## double perovskite barium magnesium tungstate
r2SCAN+D3 results
remark: the highest of several
LO phonon frequency at Γ: 711 1/cm

## rock-salt lanthanum monosulphide (#225)
vdW-DF-cx results
remark: the same as its TO mode, since it is a metal in this method
LO phonon frequency at Γ: 270 1/cm

## wurtzite cadmium(II) selenide (#186)
PBE+D3 results
remark: the highest of several in any direction
LO phonon frequency at Γ: 200 1/cm
measured: zone-centre LO phonon 26.1 meV (bulk)

## potassium triniobate (KNb₃O₈) (#63)
r²SCAN results
remark: the highest of several in any direction
LO phonon frequency at Γ: 1002 1/cm

## 1T-zirconium disulphide
LDA results
remark: the highest of several in any direction
LO phonon frequency at Γ: 347 1/cm

## delafossite CuInO2 (R-3m)
r2SCAN+D3 results
remark: the highest of several in any direction
LO phonon frequency at Γ: 724 1/cm

## chalcopyrite-type zinc tin diphosphide
RPBE results
remark: the highest of several in any direction
LO phonon frequency at Γ: 333 1/cm

## Aurivillius-phase strontium bismuth niobium oxide (#36)
PBE0 results
remark: the highest of several in any direction
LO phonon frequency at Γ: 906 1/cm

## monoclinic gallium monotelluride
PBEsol results
remark: the highest of several in any direction
LO phonon frequency at Γ: 270 1/cm

## rutile-type ruthenia
PBE0 results
remark: the highest of several in any direction
LO phonon frequency at Γ: 800 1/cm

## cubic perovskite potassium metatantalate
HSE06+D3 results
remark: the highest of several
LO phonon frequency at Γ: 835 1/cm

## scheelite strontium tungsten oxide (#88)
LDA results
remark: the highest of several in any direction
LO phonon frequency at Γ: 903 1/cm

## magnesium aluminium oxide spinel (#227)
HSEsol results
remark: the highest of several
LO phonon frequency at Γ: 869 1/cm

## dodecacalcium hepta-aluminate (Ca₁₂Al₁₄O₃₃) (#82)
B3LYP results
remark: the highest of several in any direction
LO phonon frequency at Γ: 921 1/cm

## cadmium silicon diphosphide (CdSiP₂) (#122)
r²SCAN results
remark: the highest of several in any direction
LO phonon frequency at Γ: 502 1/cm

## tetrapotassium hexaniobate (K₄Nb₆O₁₇) (#33)
r2SCAN+D4 results
remark: the highest of several in any direction
LO phonon frequency at Γ: 942 1/cm

## chalcopyrite copper thiogallate
PBE+D3 results
remark: the highest of several in any direction
LO phonon frequency at Γ: 384 1/cm

## sulvanite Cu₃S₄V (#215)
revPBE+D3 results
remark: the highest of several
LO phonon frequency at Γ: 446 1/cm

## rubidium iron molybdate (RbFeMo₂O₈) (#164)
r2SCAN+rVV10 results
remark: the highest of several in any direction; with HSE06's ε∞
LO phonon frequency at Γ: 970 1/cm

## β-dipotassium sulfate
HSE06+D3 results
remark: the highest of several in any direction
LO phonon frequency at Γ: 1230 1/cm

## thulium(III) phosphate (TmPO₄) (#141)
B3LYP results
remark: the highest of several in any direction
LO phonon frequency at Γ: 1185 1/cm

## zircon-type lutetium vanadate
PBE0 results
remark: the highest of several in any direction
LO phonon frequency at Γ: 996 1/cm

## orthorhombic aluminium tungstate
PBE0 results
remark: the highest of several in any direction
LO phonon frequency at Γ: 1076 1/cm

## β-cesium sulphate
PBEsol results
remark: the highest of several in any direction
LO phonon frequency at Γ: 1128 1/cm